Calculated properties

Q: What does a learned potential, on a structure that the potential relaxed and DFT didn't give for hexagonal intermetallic RbPtTl (P63/mmc)?
A: The mean atomic volume of the structure optimised with a machine-learned potential and not with DFT is 30.89 Å3/atom, the MLFF formation energy E_form of the MLFF-optimised structure without DFT re-optimisation is 0.014 eV per atom and the ML-potential decomposition energy (negative if stable, structure relaxed by the potential and not by DFT) is 141 meV/atom.

Q: What does r²SCAN with independent particles and HSE06's gap give for tetragonal calcium zinc molybdenum nitride (Ca2ZnMoN4) (I-4)?
A: The high-frequency dielectric constant ε∞ in the independent-particle approximation is 5.78, the νd is 14.6, the polarization anisotropy of the absorption onset is 0.04 eV, the theoretical maximum solar cell efficiency for a film 500 nm thick is 0.3 % and the linear absorption coefficient at a wavelength of 589 nm is 0.00 per μm.